Computed values

Formula, Case, Theory, Remark, Result
α-cristobalite SiO2(101) with 4.9 Q3 silanols (single Si-OH) per nm², "reaction O-Mo(NtBu)2(NMe2)* → O-MoH(NtBu)2* + MeN=CH2 (β-hydride elimination; following O-H* + Mo(NtBu)2(NMe2)2 → O-Mo(NtBu)2(NMe2)* + HNMe2; the grafted Mo is bonded to one O of the surface), A = 1.63 nm² per surface cell", r2SCAN+rVV10, not checked against measurements, "reaction energy ΔEr to the isolated products 2.35 eV; best-site reaction energy, products separated 2.16 eV; reaction energy to the adsorbed products, before desorption 1.70 eV; energy required to desorb the gaseous product 0.65 eV"
amorphous Al2O3 at zero adsorbate coverage, "reaction Al* + HCOOH(g) → Al(HCOO)* + H* (on O) at a top Al atom (originally bonded to 3 O), surface area of 1.11 nm² per cell", r2SCAN+rVV10, not checked against measurements; one patch of a glass that a learned potential made, ΔE of ligand uptake -2.83 eV